With r2SCAN shifted to the HSE06 gap, we obtain for AlSc3Na4S8 in R-3m a calculated blueshift of the absorption onset from the bandgap of 0.43 eV, an E_onset (direct absorption, α = 10/μm) of 3.55 eV, a direct-transition absorption coefficient α(589 nm) of 0.00 per μm and an ideal PCE at 0.5 μm absorber thickness (direct transitions only) of 6.9 %.
With r2SCAN+rVV10, we obtain for CeCs4O4 in C2/m a m_e* along b of 9.8 m_e and an effective mass m_n* for electrons 17° away from [101] of 27 m_e.
With r2SCAN+U, we obtain for UPO4F in Pnma a main component V_zz of the EFG tensor at P of 2.18 ×10²¹ V/m², an electric field gradient asymmetry η at the phosphorus nucleus of 0.50, a main component V_zz of the EFG tensor at F of 6.37 ×10²¹ V/m² and an electric field gradient asymmetry η at the fluorine nucleus of 0.51.
Calculations on Cu9Pt2Pd in P4/mmm with r2SCAN yield an average net Bader charge per Pd atom of -0.40 e, an average net Bader charge per Pt atom of -0.69 e and an average net Bader charge per Cu atom of 0.20 e.
With r2SCAN, we obtain for Gd2OsB6 in Pbam an unsigned on-site spin magnetic moment (Gd, w/ SOC) of 6.93 μB and a net μ_spin (SOC) of 13.97 μB per formula unit.
With r2SCAN, we obtain for SrCa3Pd in Pm an average Bader volume per Sr atom of 28.2 Å³, an average Bader volume per Ca atom of 31.9 Å³ and an average Bader volume per Pd atom of 54.2 Å³.
Calculations on ZnYCa in I4mm with r2SCAN yield an average net Bader charge per Ca atom of 1.21 e, an average net Bader charge per Y atom of 0.65 e and an average net Bader charge per Zn atom of -1.86 e.
With r2SCAN, we obtain for Al2GaZn2 in C2/m (remark: elastically unstable) a stiffness matrix element C44 of -4.6 GPa, a stiffness matrix element C55 of 7.7 GPa, a stiffness matrix element C66 of 4.2 GPa, a stiffness matrix element C15 of -28.1 GPa, a stiffness matrix element C25 of -0.5 GPa and a stiffness matrix element C35 of -11.8 GPa.
Calculations on BiPbO2F in P3m1 with r2SCAN+rVV10 yield a hole eff. mass (ab plane) of 1.4 m_e and a c-axis hole mass m_h,c of 1.9 m_e.
Calculations on Zn4Cu3Pd2 in C2/m with r2SCAN yield a maximum ρλ over the transport axes of 11.8 ×10⁻¹⁶ Ω m².
With r2SCAN, we obtain for Ca3Pt9GeB2 in P-3m1 a C_abs/V of a small sphere in water (400–700 nm) of 17 μm²/μm³ and a C_abs/V of a small sphere in water (700–1350 nm) of 4.7 μm²/μm³.
Calculations on CaFeVP4O14 in P1 with r2SCAN+U yield a number of 2p electrons per oxygen atom in filled states of 5.1 and an oxygen 2p band centre (filled states only, valence band top at zero) of -4.43 eV.